DFT results

Crystal & Space group & System & Method & Remark & net magnetization [Bohr magnetons per atom] & observed \\
\hline
Ti2CrS2Se4 & P3m1 & - & DFT (PBE) & - & 0.25 & - \\
tetragonal CsMn2B2 & I4/mmm, tetragonal & with the lattice vectors of CsMn2P2 & BLYP & - & 0.68 & - \\
rhombohedral Co3Ge2S2 & R-3m, rhombohedral & uniaxial strain ∥ [0001]: +1.2% & DFT (PBEsol) & - & 0.03 & - \\
tetragonal CrTiCN & P4/mmm, tetragonal & uniaxial strain ∥ [100]: -3% & PW91 & not the ground state & 0.50 & - \\
trigonal SrMn2As2 & P-3m1, trigonal & AFM stacking of FM (11-20) layers & HSE03 & - & 0.00 & - \\
Cr2OF5 & C2 & - & PBE+U & - & 0.62 & - \\
B2 CoFe & Pm-3m, cubic & - & WC+SOC & - & 2.25 & saturation moment per atom 2.5 μB (0 K) \\
monoclinic Fe9MnPtPd & Pm, monoclinic & - & LDA (VWN) & - & 2.02 & - \\
IrRh2Co9 & P-62m & - & r2SCAN meta-GGA & - & 1.53 & - \\
rhombohedral Li2IrWO6 & R-3, rhombohedral & - & DFT-LDA & - & 0.08 & - \\
Sr2MnReO6 & Fm-3m & - & vdW-DF-C09 & doubtful & 0.16 & Sr2MnReO6 (double perovskite, P21/c): saturation moment per atom 0.28 μB (4.2 K, at 5 T) \\
γ′-Fe4C & Pm-3m, cubic & moments aligned ferromagnetically & DFT-LDA & - & 1.57 & - \\
tetragonal GdSeS & P4/nmm, tetragonal & under +2.25% shear between [100] and [001] & DFT (PBE) & - & 2.30 & - \\
tetragonal BiFeO2S & P4mm, tetragonal & - & DFT (PBE) & - & 0.00 & - \\
tetragonal TiVO4 & I-4m2, tetragonal & uniaxial strain ∥ [001]: -3.6% & DFT (PBE) & - & 0.16 & - \\
rhombohedral YFe3 & R-3m, rhombohedral & biaxially strained by +2% in the (0001) plane & vdW-DF-cx & - & 1.25 & unstrained YFe3 (R-3m): saturation moment per atom 1.25 μB \\